DFT results

rutile VO2 in P42/mnm, (100) surface, 13.6 Å film; DFT (LDA); D(E) averaged from about 0.2 eV below to about 0.2 eV above EF 0.709 states/eV per atom
beta-PbO, nanosheet, number of layers: 2; DFT-r2SCAN; conduction-band effective mass 0.42 m0
Ga3AlIn2N6 in P31m, #157; PBEsol+D3; directional harmonic mean hole mass ⟨1/mh*⟩⁻¹ 0.385 m0; mixing energy relative to GaAlN2 and GaInN2 in the P3m1 structure -19.02 meV per atom
MgCdHg3S5(100) surface in Imm2, #44, d_slab = 8.3 Å; DFT-PBEsol; electron affinity (EA) 4.64 eV